Computed values

HSE06+D3 run on ZnAs₂Cl₂ in R3̄m, No. 166 finished: total magnetic moment per atom = 0.00 Bohr magnetons per atom
r2SCAN+U run on CuO in Pbcm, No. 57 finished: calculated EP at the smallest direct gap = 0.03 eV, calculated absorption onset relative to the band gap = 0.23 eV, refractive-index anisotropy at 589 nm = 1.839, refractive index at 589 nm = 3.75; vs lab value: CuO (tenorite, C2/c): size of the birefringence 0.54 (single crystal), refractive index 2.63 (at 589 nm, single value given for biaxial crystal)